First-principles data

compound	space group	lab value	theory	remark	formation energy from the elements [eV/atom]
Hf2NO	R-3m	-	DFT (LDA)	-	-2.55
KYHf2O6	Amm2	-	LAK	-	-3.60
Ni2MnCo2Fe5	P4/mmm	-	DFT-PBE	doubtful: it includes the strain energy of another functional's geometry	0.04
KScRu2O6	Amm2	-	SevenNet-0 (machine-learned potential)	-	-1.57
chalcopyrite SnZnAs2	-	formation enthalpy = -0.152 eV/atom	DFT-PBEsol	doubtful: it includes the strain energy of another functional's geometry	-0.15
LaVO2S	P4/mmm	-	RPBE	not the ground state; doubtful: it includes the strain energy of another functional's geometry	-2.05
MoVGe4	P6222	-	DFT-PBE	-	-0.07
Ga2InP2As	P3m1	-	DFT-PBEsol	-	-0.26
ordered TlCl0.5I0.5	P4/mmm	-	DFT-PBE	-	-0.87
Nb4SiCN2	C2/m	-	SevenNet-0 (machine-learned potential)	-	-0.67
GaAuS2	P3m1	-	SevenNet-0 (machine-learned potential)	doubtful: it includes the strain energy of another functional's geometry	-0.22
Al2Nb3Ti3C4	P-3m1	-	SevenNet-l3i5 (machine-learned potential)	-	-0.73